{"compound": "H abstraction from adsorbed Ru(acac)2(CO)2, giving Ru(CH3C(O)CHC(CH2)O)(acac)(CO)2* and H*, on ruthenium(0001) bearing a C2H5 precoverage of 4.4 nm⁻²", "system": "1.59 nm² cell, acac: acetylacetonate", "method": "optB88-vdW//rev-vdW-DF2", "remark": "the same calculation in rev-vdW-DF2 missed its lab check on clean surfaces' barriers; the layer rearranges into a higher form than its reference, and a lower one may exist; the search may have missed a lower arrangement of the layer", "activation barrier from the adsorbed reactant [eV]": 0.12, "energy of the transition state less that on the clean surface, both relative to the gas [eV]": 1.08}
{"compound": "Sn_4/O-TiN(111) (full O layer on the next N sites)", "system": "putative global minimum, unreacted with the surface", "method": "DFT-PBEsol", "remark": "the same calculation in r2SCAN+rVV10 missed its lab check; the program warned about an electronic state; an idealized termination", "binding energy per atom against free atoms (positive if bound) [eV]": 3.04}
{"compound": "rutile GeO2", "system": "Cd atom occupying a Ge lattice site (Cd_Ge), charge 0, spin 1, about D2h symmetry, nucleus: O with 3 Ge at 1.88 to 1.89 Å, 4.36 Å from the atom with the most spin, mean of 2 alike", "method": "PBEsol on HSE06 geometries", "remark": "not a gapped ground state in this method", "isotropic ¹⁷O hyperfine coupling a [MHz]": -4.19, "axial ¹⁷O hyperfine coupling b (A∥ = a + 2b) [MHz]": -2.64, "quadrupole coupling eQVzz/h of ¹⁷O [MHz]": 7.75, "net spin on the atom (in its Voronoi cell) [electrons]": 0.034}
{"compound": "perovskite SrZrO3 with 1 Ge for Zr in 8 formula units", "system": "stress-free, space group P-1, pseudocubic axes a ≤ b ≤ c, single domain at 0 K and fixed strain", "method": "r2SCAN+rVV10 with PBEsol's Born charges and ε∞", "remark": "not checked against measurements", "permittivity between fields of ±1 MV/cm (along a)": 38.0, "polarization induced by 1 MV/cm (along a) [μC/cm²]": 3.27, "energy density stored at 1 MV/cm (along a) [J/cm³]": 1.64}
{"compound": "Sr-substituted polar orthorhombic Hf0.5Zr0.5O2 with Sr on 3.12% of cation sites and 1.56% of the O sites vacant to compensate it", "system": "in-plane lattice fixed to the polar phase's (111) plane at +3% biaxial strain, most stable orientation of this phase, one Zr16Hf15SrO63 special quasirandom structure", "method": "DFT-r2SCAN", "remark": "not checked against measurements", "shortest edge of the pseudocubic cell [Å]": 5.125, "middle edge of the pseudocubic cell [Å]": 5.148, "longest edge of the pseudocubic cell [Å]": 5.346}
{"compound": "Os", "space_group": "P63/mmc", "system": "Nb on Os's site", "method": "RPBE on r2SCAN geometries", "remark": "not checked against measurements", "solution energy (against bulk Nb) [eV]": -0.53}
{"compound": "GaAlSb2", "space_group": "P-4m2", "system": "K on Al's site, an ordered alloy", "method": "DFT-HSE06", "remark": "a further charge may be stable", "highest stable charge [e]": 0.00, "lowest stable charge [e]": -2}
{"compound": "amorphous InZnO_x (In/Zn = 1/3)", "system": "O atom (bonded to 1 In and 2 Zn; to 1 In and 3 Zn without the defect; 3.05 Å from the defect) at an O vacancy (charge 0; the missing O was bonded to 1 In and 3 Zn; nearest metals Zn at 1.5 Å, Zn at 1.5 Å, In at 2.1 Å, Zn at 2.5 Å and Zn at 3.0 Å)", "method": "HSE06 on r2SCAN geometries", "remark": "such values missed their lab check; a learned potential made the glass; it may ionize in a larger cell", "quadrupole coupling C_Q of ¹⁷O [MHz]": 3.72}
{"compound": "reaction cyclo[C(CH3)(NCH3)N(CH3)SiH2]* → SiH2N(C(CH3)(NCH3))(CH3)* on Ni/Si-terminated NiSi(010) (axes b < a < c)", "method": "harmonic transition-state theory on optB88-vdW//rev-vdW-DF2", "remark": "the same calculation in rev-vdW-DF2 missed its lab check on barriers; a bond is so stretched that an adsorbate may be little more than its pieces; the barrier may be far too high, as the path may not begin at the reactant's lowest pose; the path may not begin at the reactant's pose", "log10 of the forward rate constant in s⁻¹ (200 °C)": 8.6, "log10 of the forward rate constant in s⁻¹ (300 °C)": 9.5, "log10 of the forward rate constant in s⁻¹ (400 °C)": 10.0}
{"compound": "cubic ZrC", "space_group": "Fm-3m, #225", "system": "Au diffusing by the vacancy mechanism, on the Zr sublattice, in a pair with one Zr vacancy", "method": "PBEsol on r2SCAN geometries", "remark": "not checked against measurements; an upper bound; a lower path may be missing; activation energies built on it missed their lab check", "migration barrier (in all three dimensions) [eV]": 5.76, "top of the highest hop in which the guest moves (above the lowest guest-vacancy pair) [eV]": 5.01}
{"compound": "cubic Sc2O3", "space_group": "Ia-3, #206", "system": "W at an interstitial site (W_i)", "method": "DD-RSH-CAM", "remark": "a lower state may be missing; a charge may not be stable; this method missed its lab check on levels", "emission width at 300 K (hole capture at charge +2) [eV]": 0.66}
{"compound": "polar orthorhombic (Pca21) HfO2 with Tm on 12.5% of the cation sites and compensating vacancies on 3.12% of the O sites", "system": "stress-free, one quasi-random Hf28Tm4O62 cell, uniform polarization reversal with oxygen crossing the cation planes, through Pbcm", "method": "DFT-PBEsol", "remark": "the same calculation in r2SCAN+rVV10 missed its lab check; real films switch at far lower fields", "intrinsic coercive field from the path's steepest slope (forward) [MV/cm]": 25.8, "intrinsic coercive field from the path's steepest slope (backward) [MV/cm]": 29.7}
{"compound": "aqueous cleavage of the Ti-N bond of Ti(OOH)(OH)2-NHTi(OH)3 (a cluster model of titanium nitride in peroxide) by HF with H3O⁺", "system": "microsolvated by 3 additional H2O, c(preassociated etchant) = 1 mol/L, entering ligand first adds to the metal center", "method": "LC-ωPBE-D3(BJ)/SMD//B3LYP-D4", "remark": "this method missed its lab check; the change with temperature is unreliable; the metal has fewer neighbors than in many solids, so may react far more easily than its film; the metal may hold too few waters; ωB97M-V's barriers on metals are below measured ones; forms with a further bridge, which can be much lower, were left out", "log10 of the Eyring rate per bond in s⁻¹ (80 °C, 1 mol/L of preassociated etchant)": 7.6}
{"compound": "aqueous conversion of [Pb(H2PO4)2(H2O)3] (square pyramidal, singlet, ligand bound by 2 phosphoryl O, protonated at phosphoryl O ×4) to [Pb(H2PO4)2(H2O)2] (seesaw, singlet, ligand bound by 2 phosphoryl O, protonated at phosphoryl O ×4)", "system": "balanced by liquid water; ligand, in any protonation state: phosphate", "method": "ωB97M-V/SMD//B3LYP-D4 with 12 explicit outer waters and a learned potential's vibrations", "remark": "not checked against measurements; unsure by about 10 kJ/mol", "standard Gibbs energy change at 25 °C [kJ/mol]": 13.0}
{"compound": "dissociation step Ni(PF3)4(ad) → Ni(PF3)3(ad) + PF3(ad) on Al/Ni-terminated NiAl(110) precovered with 21.9 × 10¹⁴ Ni atoms/cm²", "system": "cell cross-section 1.64 nm^2", "method": "harmonic transition-state theory on optB88-vdW//rev-vdW-DF2", "remark": "the same calculation in rev-vdW-DF2 missed its lab check on clean surfaces' barriers; the program warned about an electronic state; only an estimate, as no saddle converged; may be too fast, as any rise to the separated fragments isn't counted; further bonds break past the saddle", "log10 of the forward rate constant in s⁻¹ (200 °C)": 7.4, "log10 of the forward rate constant in s⁻¹ (300 °C)": 8.0, "log10 of the forward rate constant in s⁻¹ (400 °C)": 8.4, "log10 of the reaction probability per collision from the gas (300 °C)": -2.8}
{"compound": "gaseous SbMe2(OiPr)⁺", "system": "doublet, cation of: isopropoxodimethylantimony", "method": "ωB97X-D3(BJ)", "Hirshfeld charge on the Sb atom [e]": 0.72, "Hirshfeld charge on each methyl ligand [e]": 0.11, "Hirshfeld charge on the isopropoxo ligand [e]": 0.04, "Hirshfeld spin population on the Sb atom": 0.56, "Hirshfeld spin population on each methyl ligand": 0.13, "Hirshfeld spin population on the isopropoxo ligand": 0.18}